| Crystal | Space group | Method | Result | experimental value |
|---|---|---|---|---|
| Bi4O12Si3 | I-43d | r²SCAN | D_calc 6.74 g/cm3; signed distance to the hull of all other phases (positive above) -24 meV atom⁻¹; cohesive energy (E_coh) 5.19 eV atom⁻¹ | density = 6.6 g/cm³ (eulytite, 298 K, specific gravity) |
| Ba2NO3Ta | Cmme | DD-r²SCANH with spin-orbit coupling | computed Eg 2.49 eV | - |
| half-Heusler LiPZn | - | evGW0 from PBE | evGW0 direct band gap 2.61 eV | - |
| AlNiTi | Cmcm | r²SCAN | G-modulus 97.1 GPa; E-modulus 240 GPa | - |